Zn2Fe3Ge (R-3m) (spins parallel) was studied in PBEsol+SOC, where its density of states within about 0.2 eV of the Fermi level equals 0.794 states/eV per atom, its largest spin moment on one atom equals 1.965 μB and its largest orbital moment on one atom, in size equals 0.063 μB. Within r2SCAN, EuCo$_4$As$_3$ (P4/mmm) is found to have a density of states within about 0.2 eV of the Fermi level of 0.524 states/eV per atom, a spin polarisation near the Fermi level of 15.50 % and a largest spin moment on one atom of 6.462 μB. CoNi$_3$Sn$_2$ (P$\bar{3}$m1) ((0001) biaxial strain, ε = -1.2%) was studied in HSE06, where its density of states within about 0.2 eV of the Fermi level equals 0.432 states/eV per atom, its energy relative to the unstrained cell equals 5.034 meV/atom and its mean in-plane stress, positive in tension equals -5.192 GPa. Within PBEsol, Si3Sb4 (C2/m) (at 7.5 GPa) is found to have a density of states within about 0.2 eV of the Fermi level of 0.455 states/eV per atom. Sc2TaC2 (C2/c) (-3% biaxial strain in the (001) plane, other dimensions held) was studied in r2SCAN, where its density of states within about 0.2 eV of the Fermi level equals 0.327 states/eV per atom, its energy relative to the unstrained cell equals 32.16 meV/atom and its mean in-plane stress, positive in tension equals -12.67 GPa. θ-Al$_2$Cu (-0.75% uniaxial deformation along [100]) was studied in PBEsol, where its density of states within about 0.2 eV of the Fermi level equals 0.345 states/eV per atom, its energy relative to the unstrained cell equals 0.375 meV/atom and its uniaxial stress, positive in tension equals -1.173 GPa. Within HSE06, La4Al2O (I4/mmm) is found to have a density of states within about 0.2 eV of the Fermi level of 0.512 states/eV per atom. Within HISS, Sc$_4$TiCd$_5$ (P4/mmm) ((110) biaxial strain, ε = +0.5%) is found to have a density of states within about 0.2 eV of the Fermi level of 0.469 states/eV per atom, a spin polarisation near the Fermi level of -6.04 % and a largest spin moment on one atom of 1.251 μB. B19 MoRh (-1.2% uniaxial deformation along [100]) was studied in r2SCAN, where its density of states within about 0.2 eV of the Fermi level equals 0.787 states/eV per atom, its mean Fermi velocity equals 5.112 10⁵ m/s, its energy relative to the unstrained cell equals 3.015 meV/atom and its uniaxial stress, positive in tension equals -5.481 GPa. Within r2SCAN, full-Heusler MnIr$_2$Si is found to have a density of states within about 0.2 eV of the Fermi level of 0.282 states/eV per atom, a mean Fermi velocity of 4.875 10⁵ m/s, a spin polarisation near the Fermi level of 99.81 % and a largest spin moment on one atom of 3.830 μB. Within SCAN, Pd3Pb4 (C2/m) is found to have a density of states within about 0.2 eV of the Fermi level of 0.436 states/eV per atom. Within PBEsol, Mn3PtPd2 (P4/mmm) (remark: not the ground state) is found to have a density of states within about 0.2 eV of the Fermi level of 0.465 states/eV per atom, a spin polarisation near the Fermi level of -37.20 %, a largest spin moment on one atom of 3.874 μB, a magnetocrystalline anisotropy (positive for an easy axis) of 0.178 meV/atom, a magnetocrystalline anisotropy per volume (positive for an easy axis) of 1.980 MJ/m³ and an orbital moment of the most magnetic element of 0.016 μB. Within r2SCAN, Ba$_2$Mn$_2$Rh$_2$As$_3$P (C2) is found to have a density of states within about 0.2 eV of the Fermi level of 0.557 states/eV per atom. Within PBEsol, SrScSb (I4/mmm) is found to have a density of states within about 0.2 eV of the Fermi level of 1.280 states/eV per atom. Sr$_2$Ni$_6$Sn (C2/m) (+0.5% uniaxial deformation along [100]) was studied in r2SCAN+SOC, where its density of states within about 0.2 eV of the Fermi level equals 0.861 states/eV per atom. Within rMS-RPBEl, Mg$_2$Sc$_6$N (Fm$\bar{3}$m) is found to have a density of states within about 0.2 eV of the Fermi level of 0.912 states/eV per atom.